Calculated properties

r2SCAN+rVV10 run on vacancy-compensated antipolar Pbca-Hf0.5Zr0.5O2 (6.25 cation% Al, 6.25 cation% Gd, 3.12% of O sites vacant), zero pressure, one Hf14Zr14Al2Gd2O62 SQS (remark: not checked against measurements) finished: total energy difference with respect to the polar Pca2_1 polymorph = -18.1 meV per formula unit
r2SCAN+rVV10 run on wz-AlN alloyed with As at an anion fraction of 2.08%, unstrained Al48N47As supercell (remark: this method missed its lab check) finished: squared thickness-mode coupling factor k_t² = 6.9 %
r2SCAN with semicore states run on non-crystalline Ga-Zn oxide of metal composition Ga:Zn = 5:1, O atom (bonded to 3 Ga at 1.87 to 1.91 Å), non-defective cell, melt-quench realization 6 (remark: such values missed their lab check; a learned potential made the glass) finished: ¹⁷O NMR quadrupolar coupling parameter C_Q = 6.39 MHz
rev-vdW-DF2 run on dissociation of adsorbed SiH2Cl2 into adsorbed SiHCl2 and adsorbed H on the Si-terminated (011) surface of PtSi (b < a < c setting) precovered with 5.1 F per nm², 1.58 nm² of surface per periodic cell (remark: this method missed its lab check on clean surfaces' barriers; any barrier to entering the layer is left out) finished: TS energy vs. gas-phase reactant = 0.14 eV
r2SCAN + T-matrix and Boltzmann transport run on monoclinic gallium oxide, interstitial Al (Al_i), 1E20 defects/cc, defect charge +3, free-carrier scattering off (remark: this method missed its lab check on dopants that give free carriers; the defect's scattering is probably a little low) finished: ⟨τ_ph-def⁻¹⟩ at 1.5 THz = 13 ns⁻¹, ⟨τ_ph-def⁻¹⟩ at 2 THz = 89 ns⁻¹, ⟨τ_ph-def⁻¹⟩ at 3 THz = 230 ns⁻¹, ⟨τ_ph-def⁻¹⟩ at 4 THz = 170 ns⁻¹, ⟨τ_ph-def⁻¹⟩ at 6 THz = 180 ns⁻¹
ωB97M-V/SMD//B3LYP-D4 with no outer waters run on anation of [Rh(H2O)6]³⁺ by C3H3N2⁻ in aqueous medium to yield [Rh(C3H4N2)(OH)(H2O)4]²⁺ and H2O, ligand, in any protonation state: imidazole (remark: this method missed its lab check; the method's mean absolute error on like measurements is 9.3 log units) finished: log10 of the stability constant at 25 °C = 34.7, standard reaction Gibbs energy at 25 °C = -198.1 kJ mol⁻¹
r2SCAN meta-GGA run on an extra Ir atom in organosilicate glass (SiCOH) with CH2 as a quarter of its bridges, charge 0, mean over cells' lowest sites (remark: not checked against measurements; the glass is a bond-switching model) finished: solution energy with respect to elemental bulk Ir = 3.63 eV, solution energy relative to a free Ir atom = -3.47 eV
r2SCAN+rVV10//rev-vdW-DF2 run on the reaction Rh(CO)* → Rh* + CO* on Si-terminated MnP-type RhSi(011) (axes b < a < c) precovered with 2.5 Cl per nm², 1.58 nm² cell (remark: this method puts whole depositions too far uphill) finished: reaction energy E_rxn, non-interacting separate adsorbates = 0.83 eV
HISS run on oxygen interstitial near the heterointerface of an amorphous Al2O3 film on amorphous InGaZn4O7, 5.1 Å into the amorphous Al2O3 from interface 1, bonded to 3 Al at charge 0, bonded to 3 Al at charge -2, Fermi level at the VBM of amorphous InGaZn4O7, against O2 molecules (remark: one site in one model; the defect moves or rebonds away from this site; not checked against measurements) finished: E_f (q = 0) = 1.25 eV, E_f (q = -1) = 3.74 eV
optB88-vdW//rev-vdW-DF2 run on NH2 adlayer/Al-terminated D0₂₃-ZrAl3(110), 1.47 nm² of surface per periodic cell (remark: not checked against measurements; the surface itself rearranges; may be far too high, as forms that rebuild the surface were set aside) finished: adsorbate formation energy averaged over the layer, 12.2 nm⁻², with chemical potentials set by NH3(g) and H2(g) = -0.75 eV, adsorbate formation energy averaged over the layer, 14.3 nm⁻², with chemical potentials set by NH3(g) and H2(g) = -0.64 eV, adsorbate formation energy averaged over the layer, 16.3 nm⁻², with chemical potentials set by NH3(g) and H2(g) = -0.36 eV
r2SCAN ΔSCF run on zinc selenide, defect pair of a Se vacancy and a substitutional N impurity at the Se site (V_Se–N_Se), charge +1, atom: N with 4 Zn at 1.91 to 1.99 Å, part of the defect (remark: such values missed their lab check) finished: N 1s core-level binding energy shift relative to substitutional N on the Se site in charge state -1 = 0.73 eV, initial-state N 1s binding-energy shift with respect to the N_Se defect with charge -1 = 0.72 eV, final-state relaxation contribution to the N 1s BE shift (reference: N on the Se sublattice at charge -1) = 0.01 eV
DD-r2SCAN run on α-quartz silica, defect pair of an O vacancy and a substitutional F impurity at the O site (V_O–F_O), net spin moment: 0 μB for charge +3, 1 μB for charge +2, metastable defect configuration for charge +3 (remark: one charge is never the lowest (negative U); the pair isn't bound at some charges; an unsure charge correction; other motions may carry the capture; the carrier changes its orbital on the way; one vibration describes it poorly; such barriers missed their lab check, and real ones can be far lower) finished: Marcus barrier for electron capture in charge state +3 = 2.08 eV
HSE06-D3(BJ)//r2SCAN+rVV10 run on bare C-type (bixbyite) Y2O3(111), etch step *Y + *OH + HF(g) → *Y-F + H2O(g) (HF turning OH into H2O; once the site has reacted with 1 HF), computational cell spanning 1.94 nm² in the surface plane (remark: not checked against measurements; a higher saddle may lie on the way; the barrier may be largely the molecule's release from another site) finished: activation energy E_a with respect to the adsorbed reactant state = 1.07 eV, E(TS) − E(separated reactants) = -0.13 eV, ΔE‡_rev (adsorbed products → TS) = 1.24 eV
r2SCAN+rVV10 run on Si(001)-2×1 with adsorbed H on all spectator sites, band of the symmetric Ge-Si stretch of Si bonded to two Cl and two Ge (mixed with the symmetric Si-Cl stretch of Cl bonded to Si; one mode per cell) at the reacting site after the step SiCl2(g) → SiCl2* (at the two atoms of one dimer (bare Ge and bare Ge)), cell covering 2.4 square nanometres (remark: the product may have lower forms; less sure, as it couples to atoms that were held) finished: harm. freq. = 304 cm⁻¹
harmonic transition-state theory on RPBE//rev-vdW-DF2 run on the reaction Co(CO)3* → Co(CO)2* + CO* on Al/Co-terminated CoAl(110) (remark: a ligand is bound by another atom than usual; may include the slab's own magnetism; an earlier saddle may be higher) finished: log10(k_rev/s⁻¹) at 300 °C, per site at unit coverages = 5.5
r2SCAN meta-GGA run on yttrium aluminum garnet (YAG), substitutional Sc impurity at the Al site (Sc_Al), lattice site of multiplicity 16 and Wyckoff letter a, bonded to 6 O, bond lengths averaging 1.92 Å finished: Bader charge of the Sc atom in charge state 0 = 2.11 e
optB88-vdW//rev-vdW-DF2 run on SiI3OCH(CH2N(CH3)2)(CH3)* → SiI2OCH(CH2N(CH3)2)(CH3)* + I* step on NiSi(010) (Ni/Si termination, axes b < a < c) (remark: the same calculation in rev-vdW-DF2 missed its lab check; it probably has a faster way to split) finished: TS energy vs. gas-phase reactant = -1.69 eV
r2SCAN+rVV10 run on one C atom on free-standing monolayer h-BN with a four-atom hole (one B and its three neighbours), landing-site geometry (remark: bonds of the sheet break open) finished: distance from the centre plane of the sheet = 0.12 Å, Bader charge q on the C atom = -1.48 e, PAW-sphere magnetic moment of C = 0.82 Bohr magnetons, distance d(C–B) from the guest C to the sheet's closest B = 1.49 Å, maximum atomic displacement in the sheet = 0.34 Å, net spin magnetic moment μ_s = 2 Bohr magnetons
r2SCAN meta-GGA run on Zn on Hf's site near the interface of amorphous HfO2 on amorphous InGaZn4O7, 5.9 Å into the amorphous HfO2 from interface 1, at a site bonded to 6 O (remark: one site in one model; includes a wider rearrangement of the stack; involves a charge at which the stack's own anions bond to each other; not converged with the cell's size; the same calculation in HSE06 missed its lab check) finished: 0/-2 CTL referenced to the VBM of amorphous InGaZn4O7 = 0.86 eV
r2SCAN with semicore states run on non-crystalline In-Ga oxide of metal composition In:Ga = 1:1, Ga atom (bonded to 4 O at 1.83 to 1.88 Å) (the lower in coupling of 2 such), non-defective cell, melt-quench realization 6 (remark: such values missed their lab check; a learned potential made the glass) finished: quadrupole interaction constant C_Q of the ⁷¹Ga nucleus = 23.8 MHz
LAK on r2SCAN geometries run on non-crystalline Ga-Zn oxide of metal composition Ga:Zn = 1:2, Zn atom (bonded to 4 O at 1.92 to 2.00 Å), non-defective cell, melt-quench realization 5 (remark: such values missed their lab check; a learned potential made the glass) finished: ⁶⁷Zn NMR quadrupolar coupling parameter C_Q = -14.0 MHz
r2SCAN ΔSCF on r2SCAN+rVV10 geometries run on bare MgO(100) surface, C atom (bonded to 2 H, O and C; one of 4 alike) of intact adsorbed Si(OEt)4, surface concentration Γ = 0.71 nm⁻² (remark: its lab check passed, but had no case like this) finished: binding energy E_b of the carbon 1s level with respect to the vacuum level of the surface without adsorbates (calibrated to one measured line) = 290.98 eV
r2SCAN meta-GGA run on MgZnO2(Pmc21):Cl_O 6.25%, 2.6×10²¹ cm⁻³, ordered alloy, periodic array of neutral dopants, site beside 2 Mg and 2 Zn, at the undoped r2SCAN lattice, site symmetry m, no spin-orbit coupling (remark: not checked against measurements; another form is close in energy, and other methods may prefer it) finished: ratio of doped to pristine band group velocity at the Fermi level, with supercell folding corrected for = 1, fraction of spectral weight remaining in the unfolded band at the Fermi surface (FS) = 95 %, proportion of the band's wavefunction weight on Cl sites at E = E_F = 3.1 %, projection of the pristine host band onto the atom the dopant replaces, at the Fermi surface = 3.6 %
TASK on r2SCAN+rVV10 geometries run on 2H-MoS2 (space group P63/mmc) with N replacing 1.56% of the S atoms (5.8×10²⁰ cm⁻³), layered bulk crystal, periodic neutral dopants, pristine r2SCAN+rVV10 cell, no SOC (remark: the same calculation in HSE06 missed its lab check; the band edge that is followed isn't the host's outermost in this method) finished: theoretical E_g(doped) − E_g(undoped), taken between host-like band edges = -0.099 eV
HSE06 hybrid DFT run on alpha-Al2O3 [R-3c], C on O's site next to Cl on O's site, in its lowest form at each charge (remark: not checked against measurements) finished: P_min (q = +1, E_F at VBM), lowest principal value of the elastic dipole tensor P_ij (P > 0 for expansion) = 14.6 eV, elastic dipole P_mid (intermediate eigenvalue, positive for outward expansion of the crystal), charge +1, E_F = VBM = 24.8 eV, highest principal component of the elastic dipole tensor, P_max (charge state +1, Fermi level at the valence band maximum, positive for expansion of the host) = 38.5 eV
DFT (PBEsol) run on substitutional Ti on Al sites at the RuAl(110)/3C-SiC(111) interface (Si-terminated SiC), Γ = 1/1.64 atoms/nm², 13:20 interface supercell, twisted by 16.1°, SiC lattice strained 0.8% and -1.3% (remark: not checked against measurements; an idealized interface, with no sites tried inside the SiC) finished: energy of the solute at its most stable segregation site minus that on a substitutional site in bulk RuAl = -0.04 eV
rev-vdW-DF2 run on bare TiC(100) surface, ordered monolayer of the thiol C8H18S (R-SH → RS* + ½ H2, R = octyl), 5.36 molecules/nm², 1 per cell finished: total number of gauche linkages in the tails = 0 per cell, number of adsorbate–surface bonds averaged over the molecules = 3 per molecule, bond length between the molecule's anchoring S atom and the substrate C = 1.83 Å, avg. bond length, adsorbate S to substrate Ti = 2.54 Å
binary-encounter-Bethe (BEB) theory on G0W0 levels//ωB97X-D3(BJ) run on gaseous GeEt2, name: diethylgermanium (remark: not checked against measurements) finished: k_ion (Maxwellian electrons, k_BT = 2 eV) = 7.9e-16 m³/s, k_ion (Maxwellian electrons, k_BT = 3 eV) = 5.1e-15 m³/s, k_ion (Maxwellian electrons, k_BT = 5 eV) = 2.8e-14 m³/s, k_ion (Maxwellian electrons, k_BT = 10 eV) = 1.3e-13 m³/s
optB88-vdW//rev-vdW-DF2 run on reaction C6H6* → cyclo[CCHCHCHCHCH]* + H* on Ru/Si-terminated CsCl-type RuSi(110) precovered with 14.4 Si per nm², 0.97 nm² of surface per periodic cell (remark: the same calculation in rev-vdW-DF2 missed its lab check on clean surfaces' barriers; it binds differently on the clean surface) finished: ΔΔE_TS (covered − clean, each vs. gas phase) = 0.34 eV
DFT (PBEsol) run on adsorbate-free Mo(110), band of the antisymmetric Mo-O stretch of O bonded to C and three Mo (one mode per cell) at the reacting site before the step OMe* → O* + CH3* (earlier: OMe is adsorbed alone), cell covering 1.1 square nanometres (remark: not checked against measurements) finished: infrared intensity per cell for polarization perpendicular to the surface = 0.0 km/mol
ωB97M-V/SMD//B3LYP-D4 with no outer waters and a literature proton hydration energy run on acid dissociation [Sc(C2H5O7P2)(H2O)4] ⇌ [Sc(C2H5O7P2)(OH)(H2O)3]⁻ + H⁺ in water, ligand, in any protonation state: 1-hydroxyethane-1,1-diphosphonate (remark: this method missed its lab check; the method's mean absolute error on like measurements is 4.1 log units) finished: pKa (25 °C) = 3.3, standard reaction Gibbs energy at 25 °C = 18.9 kJ mol⁻¹
HSE06 on r2SCAN geometries run on amorphous 2:1:3 indium-gallium-zinc oxide, O atom (bonded to 1 Ga and 3 Zn; 3.91 Å from the defect) at two interstitial H from a split H2 (charge 0; as one H on metal and a hydroxyl; the metals nearest to either H are Zn at 1.7 Å, Zn at 1.8 Å, Zn at 2.2 Å, In at 2.6 Å and In at 2.8 Å) (remark: such values missed their lab check; a learned potential made the glass) finished: ¹⁷O NMR quadrupolar coupling parameter C_Q = -1.64 MHz